Q: What does r2SCAN linear response give for Ba3Mn2O8 (R-3m)?
A: The Curie-Weiss temperature from linear response is -15 K.